Simulation summary

HSE predicts that Ti$_2$Ca$_5$Sb$_6$ (Pbam) has a calculated minimum direct band gap of 1.04 eV and a calculated E$_{gap}$ with SO coupling of 0.91 eV.
r²SCAN predicts that BiRhS (P213) (remark: without LO-TO splitting) has a highest phonon wavenumber at q = 0 (without LO–TO splitting) of 312 cm-1.
r²SCAN+rVV10 predicts that CsCl-type AlPt has a ΔE$_f$ of -0.98 eV atom⁻¹. Experimentally, AlPt (P213) has a formation enthalpy of -47.95 kcal/mol (298 K).
HSE gives K3Si3B2O10Cl (I-4) a calculated minimum direct band gap of 6.79 eV.
r²SCAN gives BeB (P2$_1$3) an average volume per atom of 7.0 Å³ per atom.
GGA-PBEsol predicts that Cu$_2$ThSi$_2$ (I4/mmm) has a ΔE$_f$ of -0.62 eV atom⁻¹.
r²SCAN+rVV10 gives potassium hexafluoroarsenate(V) (P3m1) a calculated density of 3.09 g cm⁻³ and a cohesive energy E$_c$ of 3.82 eV atom⁻¹.
r²SCAN gives WTa$_2$Bi$_2$K$_2$O$_{12}$ (R$\bar{3}$) a net spin moment of 0.00 μ_B/atom.